Within optB88-vdW//r2SCAN+rVV10, the reaction Hf(MeCp)2Me2 → Hf(MeCp)2Me* + Me* (Hf(MeCp)2Me2 = dimethylbis(methylcyclopentadienyl)hafnium) at a full inhibitor layer of butanethiol (bound by BuSH → C4H9S* + ½ H2; 6.1 per nm²) on bare Cu(111) (1.48 nm² cell) (remark: not checked against measurements; a higher saddle may lie on the way; a surface atom is drawn up, over an unknown barrier; from a constrained structure, not a true saddle; the top may be a constrained point on the way into the layer) is found to have a ΔETS (vs. separated reactants) of 2.72 eV and a shift of the transition-state energy by the inhibitor, inhibited less uninhibited surface, each at its best site of 2.82 eV.
The reaction Hf(NO3)4 → Hf(NO3)3* + NO3* at a full inhibitor layer of aniline (bound by aniline + OH* → C6H6N* + H2O; 4.2 per nm²) on amorphous HfO2 with 6.7 OH per nm² (1.19 nm² cell) was studied in rev-vdW-DF2//r2SCAN+rVV10 (remark: not checked against measurements; one patch of a glass that a learned potential made; other bonds change too), where its ΔE, separated reactants → adsorbed products equals 1.53 eV.